Calculated properties

According to DFT-r2SCAN, Ba2Pd6GaSn (C2/m) has a reflectance at 450 nm of 55 %, a reflectance at 550 nm of 52 %, a reflectance at 633 nm of 50 % and a reflectance at 650 nm of 49 %.
According to DFT-r2SCAN, ZnMgY (#62) has a reflectance at 450 nm of 53 %, a reflectance at 550 nm of 50 %, a reflectance at 633 nm of 48 % and a reflectance at 650 nm of 49 %.
According to DFT-r2SCAN, A15 PtNb<sub>3</sub> (#223) has a reflectance at 450 nm of 67 %, a reflectance at 550 nm of 66 %, a reflectance at 633 nm of 64 % and a reflectance at 650 nm of 65 %.
According to DFT-r2SCAN, Ni<sub>2</sub>Sc<sub>2</sub>Y (#127) has a reflectance at 450 nm of 56 %, a reflectance at 550 nm of 54 %, a reflectance at 633 nm of 59 % and a reflectance at 650 nm of 59 %.
According to DFT-r2SCAN, Al<sub>3</sub>PtMg<sub>3</sub>Ge<sub>2</sub> (#189) has a reflectance at 450 nm of 53 %, a reflectance at 550 nm of 60 %, a reflectance at 633 nm of 56 % and a reflectance at 650 nm of 55 %.
According to DFT-r2SCAN, Y4RuGe8 (Pmm2) has a reflectance at 450 nm of 44 %, a reflectance at 550 nm of 44 %, a reflectance at 633 nm of 49 % and a reflectance at 650 nm of 50 %.
At the DFT-r2SCAN level, RuTi<sub>2</sub>Sc (#71) shows a reflectance at 450 nm of 50 %, a reflectance at 550 nm of 58 %, a reflectance at 633 nm of 58 % and a reflectance at 650 nm of 58 %.
At the DFT-r2SCAN level, Ga<sub>5</sub>Pt<sub>2</sub>Sc<sub>4</sub> (#10) shows a reflectance at 450 nm of 50 %, a reflectance at 550 nm of 53 %, a reflectance at 633 nm of 61 % and a reflectance at 650 nm of 63 %.
At the DFT-r2SCAN level, Sc6Cu5In (Cmmm) shows a reflectance at 450 nm of 37 %, a reflectance at 550 nm of 38 %, a reflectance at 633 nm of 43 % and a reflectance at 650 nm of 44 %.
According to DFT-r2SCAN, AlZnNiZr (#216) has a reflectance at 450 nm of 48 %, a reflectance at 550 nm of 40 %, a reflectance at 633 nm of 47 % and a reflectance at 650 nm of 48 %.
According to DFT-r2SCAN, CaAu3Sn (P4/nmm) has a reflectance at 450 nm of 47 %, a reflectance at 550 nm of 67 %, a reflectance at 633 nm of 69 % and a reflectance at 650 nm of 69 %.
At the DFT-r2SCAN level, Mo<sub>6</sub>InS<sub>8</sub> Chevrel phase shows a reflectance at 450 nm of 41 %, a reflectance at 550 nm of 41 %, a reflectance at 633 nm of 43 % and a reflectance at 650 nm of 46 %.
According to DFT-r2SCAN, AlGaPdNi (#216) has a reflectance at 450 nm of 45 %, a reflectance at 550 nm of 29 %, a reflectance at 633 nm of 37 % and a reflectance at 650 nm of 41 %.
At the DFT-r2SCAN level, Sn<sub>4</sub>ZnPt<sub>3</sub>Y<sub>2</sub> (#115) shows a reflectance at 450 nm of 47 %, a reflectance at 550 nm of 49 %, a reflectance at 633 nm of 48 % and a reflectance at 650 nm of 47 %.
At the DFT-r2SCAN level, SmPdCd (P-62m) shows a reflectance at 450 nm of 45 %, a reflectance at 550 nm of 53 %, a reflectance at 633 nm of 51 % and a reflectance at 650 nm of 53 %.
At the DFT-r2SCAN level, AlCuBa<sub>2</sub> (#38) shows a reflectance at 450 nm of 45 %, a reflectance at 550 nm of 52 %, a reflectance at 633 nm of 53 % and a reflectance at 650 nm of 52 %.
According to DFT-r2SCAN, In<sub>3</sub>Ag<sub>2</sub>RhY<sub>3</sub> (#189) has a reflectance at 450 nm of 45 %, a reflectance at 550 nm of 50 %, a reflectance at 633 nm of 55 % and a reflectance at 650 nm of 54 %.
At the DFT-r2SCAN level, Sr3Zn3Si2 (Cmcm) shows a reflectance at 450 nm of 42 %, a reflectance at 550 nm of 49 %, a reflectance at 633 nm of 49 % and a reflectance at 650 nm of 49 %.
At the DFT-r2SCAN level, SnAg<sub>2</sub>Ca<sub>2</sub> (#15) shows a reflectance at 450 nm of 59 %, a reflectance at 550 nm of 61 %, a reflectance at 633 nm of 61 % and a reflectance at 650 nm of 61 %.
At the DFT-r2SCAN level, Sn<sub>2</sub>Au<sub>3</sub> (#164) shows a reflectance at 450 nm of 76 %, a reflectance at 550 nm of 76 %, a reflectance at 633 nm of 76 % and a reflectance at 650 nm of 76 %.
At the DFT-r2SCAN level, NiTh<sub>2</sub>B<sub>10</sub> (#55) shows a reflectance at 450 nm of 36 %, a reflectance at 550 nm of 33 %, a reflectance at 633 nm of 47 % and a reflectance at 650 nm of 48 %.
According to r2SCAN+rVV10, AgSe (Cmcm) has a reflectance at 450 nm of 25 %, a reflectance at 550 nm of 22 %, a reflectance at 633 nm of 20 % and a reflectance at 650 nm of 21 %.
According to DFT-r2SCAN, Cu<sub>3</sub>Mg<sub>2</sub>Sc (#123) has a reflectance at 450 nm of 47 %, a reflectance at 550 nm of 68 %, a reflectance at 633 nm of 72 % and a reflectance at 650 nm of 73 %.
At the DFT-r2SCAN level, ZnCuPtZr (#216) shows a reflectance at 450 nm of 41 %, a reflectance at 550 nm of 36 %, a reflectance at 633 nm of 40 % and a reflectance at 650 nm of 45 %.
At the DFT-r2SCAN level, Sc3Ni2Al (P4/mmm) shows a reflectance at 450 nm of 42 %, a reflectance at 550 nm of 43 %, a reflectance at 633 nm of 46 % and a reflectance at 650 nm of 47 %.
According to DFT-r2SCAN, BiSc<sub>5</sub> (#65) has a reflectance at 450 nm of 42 %, a reflectance at 550 nm of 43 %, a reflectance at 633 nm of 46 % and a reflectance at 650 nm of 46 %.
At the DFT-r2SCAN level, AlPtRuSc (#47) shows a reflectance at 450 nm of 45 %, a reflectance at 550 nm of 55 %, a reflectance at 633 nm of 58 % and a reflectance at 650 nm of 58 %.
According to DFT-r2SCAN, GaAu<sub>2</sub>MgSr (#119) has a reflectance at 450 nm of 58 %, a reflectance at 550 nm of 73 %, a reflectance at 633 nm of 79 % and a reflectance at 650 nm of 79 %.
At the r2SCAN+rVV10 level, GaCu<sub>2</sub>AgTe<sub>4</sub> (#121) shows a reflectance at 450 nm of 23 %, a reflectance at 550 nm of 15 %, a reflectance at 633 nm of 4 % and a reflectance at 650 nm of 6 %.
At the DFT-r2SCAN level, Zr<sub>6</sub>Ba<sub>2</sub>O<sub>13</sub> (#12) shows a reflectance at 450 nm of 14 %, a reflectance at 550 nm of 11 %, a reflectance at 633 nm of 12 % and a reflectance at 650 nm of 13 %.
According to r2SCAN+rVV10, Bi<sub>2</sub>Mg (#12) has a reflectance at 450 nm of 69 %, a reflectance at 550 nm of 67 %, a reflectance at 633 nm of 67 % and a reflectance at 650 nm of 67 %.
At the DFT-r2SCAN level, MgIrZnSi (P-3m1) shows a reflectance at 450 nm of 42 %, a reflectance at 550 nm of 43 %, a reflectance at 633 nm of 43 % and a reflectance at 650 nm of 44 %.